DFT results

compound  symmetry  theory  result
SrMgBe2H8  P-3  DFT-r2SCAN  m* of holes parallel to the (001) plane 1.7 m₀; effective mass of holes in the c direction 1.3 m₀
MgMnVF6  P42nm  r2SCAN+U  m* of holes parallel to the (001) plane 48 m₀
PbFe2V2O8F2  C2/m  r2SCAN+U  effective mass of holes at 17° to the ab-plane normal 1.8 m₀; hole effective mass at 17 degrees from the crystallographic a direction 3.8 m₀; effective mass of holes in the b direction 6.9 m₀
Cu2ZnSnSe3S  P1  DFT-r2SCAN  valence-band hole effective mass at an angle of 21° to the reciprocal axis a* 0.48 m₀; hole mass m_h at 24° off the b-axis 0.74 m₀; hole effective mass at 46 degrees from the crystallographic a direction 1.3 m₀
K3Er2YSe6  C2/m  r2SCAN+rVV10  hole eff. mass (a direction) 0.50 m₀; effective mass of holes in the b direction 0.50 m₀; hole effective mass perpendicular to the ab plane 3.0 m₀
KBCF6  P2_1/c  DFT-r2SCAN  hole effective mass at 8 degrees from the crystallographic a direction 14 m₀; effective mass of holes at 8° to the ab-plane normal 35 m₀
C3H4F3NO  P2_1/c  r2SCAN+rVV10  effective mass of holes in a direction inclined at 24° to [101] 1.6 m₀; effective mass of holes in a direction inclined at 4° to [10−1] 12 m₀
TbMoO4Br  P-1  DFT-r2SCAN  hole eff. mass (a direction) 0.39 m₀
C12H8Cl6O2  P-1  r2SCAN+rVV10  effective mass of holes at 2° to the c-axis 5.7 m₀; hole effective mass at 4° from the normal to the ac plane 48 m₀
KNa5Br6  C2/m  r2SCAN+rVV10  [101] hole mass 2.2 m₀; [10−1] hole mass 2.8 m₀; effective mass of holes in the b direction 3.3 m₀
P2Br4  P-1  r2SCAN+rVV10  valence-band hole effective mass at an angle of 27° to the reciprocal axis a* 0.82 m₀; effective mass of holes in a direction inclined at 6° to [110] 2.5 m₀; effective mass of holes at 6° to the ab-plane normal 6.8 m₀
GdOCl  P4/nmm  DFT-r2SCAN  m* of holes parallel to the (001) plane 1.6 m₀; effective mass of holes in the c direction 8.4 m₀
CaMnSnBr6  P-31c  r2SCAN+U+rVV10  m* of holes parallel to the (001) plane 1.6 m₀; effective mass of holes in the c direction 0.96 m₀
Ge3Cl5F  Cm  r2SCAN+rVV10  effective mass of holes in a direction inclined at 13° to [10−1] 4.0 m₀; effective mass of holes in the b direction 6.5 m₀; effective mass of holes in a direction inclined at 20° to [101] 6.8 m₀
KCaBO3  C2/m  DFT-r2SCAN  effective mass of holes at 23° to the c-axis 5.4 m₀; effective mass of holes in the b direction 6.6 m₀; effective mass of holes in a direction inclined at 6° to [101] 15 m₀
Pb2SnF8  C2/m  DFT-r2SCAN  effective mass of holes at 7° to the c-axis 1.3 m₀; effective mass of holes in the b direction 2.9 m₀; valence-band hole effective mass at an angle of 7° to the reciprocal axis a* 6.8 m₀